First-principles data

* gamma′-Ni3Ga, (100)-oriented surface, top layer NiGa, then 2 Ni: DFT (r2SCAN) work function 4.59 eV
* NbCoRuZn [F-43m], (111)-oriented surface, top layer a half layer of Co, then Zn: DFT (r2SCAN) work function 4.41 eV